First-principles data

1. Ta2WIr (Fm-3m): r2SCAN+SOC density of states within about 0.2 eV of the Fermi level 0.618 states/eV per atom
2. cubic LaYAgZn (F-43m): PBEsol+SOC density of states within about 0.2 eV of the Fermi level 1.063 states/eV per atom, mean Fermi velocity 2.958 10⁵ m/s, shear modulus (Hill average) 23.62 GPa, Young's modulus (Hill average) 62.91 GPa, elastic constant C11 81.98 GPa, elastic constant C12 52.45 GPa
3. rhombohedral SrPdCuZn (R3m): DFT (PBEsol) density of states within about 0.2 eV of the Fermi level 0.429 states/eV per atom, mean Fermi velocity 6.613 10⁵ m/s, shear modulus (Hill average) 25.88 GPa, Young's modulus (Hill average) 67.48 GPa, elastic constant C11 126.7 GPa, elastic constant C12 54.26 GPa
4. tetragonal HfMoN (P4/nmm): r2SCAN+SOC density of states within about 0.2 eV of the Fermi level 0.364 states/eV per atom
5. hexagonal Y<sub>3</sub>Pt<sub>2</sub>CuAl<sub>3</sub> (P-62m): HISS density of states within about 0.2 eV of the Fermi level 0.450 states/eV per atom
6. monoclinic Nb<sub>3</sub>RuCN<sub>3</sub> (Pm), same cell size and shape as Mo<sub>3</sub>RuCN<sub>3</sub>: optPBE-vdW density of states within about 0.2 eV of the Fermi level 0.378 states/eV per atom
7. NbMoCN (R3m), at 10 GPa: rMS-RPBEl density of states within about 0.2 eV of the Fermi level 0.364 states/eV per atom, mean Fermi velocity 5.564 10⁵ m/s
8. hexagonal LaY<sub>3</sub> (P-6m2): HSE06 hybrid DFT density of states within about 0.2 eV of the Fermi level 1.319 states/eV per atom, mean Fermi velocity 2.921 10⁵ m/s, shear modulus (Hill average) 22.60 GPa, Young's modulus (Hill average) 56.30 GPa, elastic constant C11 68.47 GPa, elastic constant C12 27.28 GPa
9. orthorhombic La<sub>3</sub>P<sub>2</sub>Se (Immm), same cell size and shape as La<sub>3</sub>P<sub>2</sub>S: DFT (PBEsol) density of states within about 0.2 eV of the Fermi level 0.293 states/eV per atom
10. γ''-NbNi3 (I4/mmm), +2% uniaxial strain along [001]: HSE06 hybrid DFT density of states within about 0.2 eV of the Fermi level 0.271 states/eV per atom, mean Fermi velocity 5.998 10⁵ m/s, energy relative to the unstrained cell 3.304 meV/atom, uniaxial stress, positive in tension 4.543 GPa
11. cubic MgTi<sub>3</sub>N (Pm-3m): DFT (PBEsol) density of states within about 0.2 eV of the Fermi level 0.604 states/eV per atom, Drude plasma energy (mean over directions) 3.208 eV, resistivity times mean free path, ρλ (mean over directions) 14.91 10⁻¹⁶ Ω m²
12. orthorhombic WRuAg<sub>2</sub> (Cmcm): DFT (PBEsol) density of states within about 0.2 eV of the Fermi level 0.579 states/eV per atom
13. monoclinic ZrW<sub>2</sub>S<sub>6</sub> (C2/m): HSE06+D3(BJ) density of states within about 0.2 eV of the Fermi level 0.212 states/eV per atom
14. tetragonal Zr<sub>2</sub>TiRh<sub>3</sub> (P4/mmm): HSE06 hybrid DFT density of states within about 0.2 eV of the Fermi level 0.732 states/eV per atom
15. monoclinic WVN (C2/m): r2SCAN+SOC density of states within about 0.2 eV of the Fermi level 0.557 states/eV per atom
16. trigonal Cd<sub>4</sub>Bi (P-3m1): HSE06 hybrid DFT density of states within about 0.2 eV of the Fermi level 0.350 states/eV per atom
17. orthorhombic CaAg<sub>2</sub> (Imma), biaxial ε<sub>∥</sub> = +1.5%, (010) plane: HSE06 hybrid DFT density of states within about 0.2 eV of the Fermi level 0.327 states/eV per atom, energy relative to the unstrained cell 3.728 meV/atom, mean in-plane stress, positive in tension 1.560 GPa
18. tetragonal Mg<sub>4</sub>RhAg (P4/mmm): DFT (PBEsol) density of states within about 0.2 eV of the Fermi level 0.284 states/eV per atom, shear modulus (Hill average) 36.84 GPa, Young's modulus (Hill average) 93.08 GPa, elastic constant C11 105.3 GPa, elastic constant C12 66.88 GPa, elastic constant C13 50.61 GPa
19. Ag2ZnCd (I-4m2), on the lattice of Ag2ZnIn: r2SCAN meta-GGA density of states within about 0.2 eV of the Fermi level 0.277 states/eV per atom, mean Fermi velocity 13.48 10⁵ m/s, Drude plasma energy (mean over directions) 9.020 eV, Drude plasma energy (in the basal plane) 9.132 eV, Drude plasma energy (along c) 8.791 eV, resistivity times mean free path, ρλ (mean over directions) 8.734 10⁻¹⁶ Ω m²
20. PtAg (R-3m), on the lattice of PtPd: HISS density of states within about 0.2 eV of the Fermi level 0.274 states/eV per atom, mean Fermi velocity 11.89 10⁵ m/s
21. MoRh (P21/m), on the lattice of TaRh: DFT (PBEsol) density of states within about 0.2 eV of the Fermi level 0.873 states/eV per atom, mean Fermi velocity 4.361 10⁵ m/s, Drude plasma energy (mean over directions) 6.090 eV, resistivity times mean free path, ρλ (mean over directions) 7.171 10⁻¹⁶ Ω m²
22. tetragonal PtPd<sub>2</sub>Mg (P4/mmm): r2SCAN meta-GGA density of states within about 0.2 eV of the Fermi level 0.890 states/eV per atom, mean Fermi velocity 3.631 10⁵ m/s, shear modulus (Hill average) 54.14 GPa, Young's modulus (Hill average) 146.3 GPa, elastic constant C11 204.2 GPa, elastic constant C12 136.0 GPa
23. NbW4Mo (C2/m), -3% uniaxial strain along [010]: r2SCAN meta-GGA density of states within about 0.2 eV of the Fermi level 0.377 states/eV per atom, energy relative to the unstrained cell 15.28 meV/atom, uniaxial stress, positive in tension -9.870 GPa
24. TiHf2Ga (P4/mmm): r2SCAN+SOC density of states within about 0.2 eV of the Fermi level 0.869 states/eV per atom